r2SCAN+rVV10 with HSE06 band edges gives a P6$_3$/mmc Dy(10$\bar{1}$0) contact on R$\bar{3}$m CuAlO$_2$(01$\bar{1}$2) (remark: this method failed a lab check: a barrier's change between two metals on one substrate; 4f levels left out) an electron barrier of 1.11 eV and a hole barrier of 2.39 eV.

r2SCAN+rVV10 with HSE06 band edges gives Pm-3m LaMg(100) on P2/c InNbO4(110) (remark: this method failed a lab check: a barrier's change between two metals on one substrate) an electron barrier of 0.38 eV and a hole barrier of 4.49 eV.

r2SCAN with HSE06 band edges predicts that V3Rh on O-terminated diamond(001) (remark: this method failed its lab check) has an electron barrier of 2.99 eV and a hole barrier of 2.31 eV.

r2SCAN with HSE06 band edges gives the Ga$_2$AsP(001)/NbPtSi interface (remark: this method failed its lab check) an electron barrier of 1.22 eV and a hole barrier of 0.59 eV.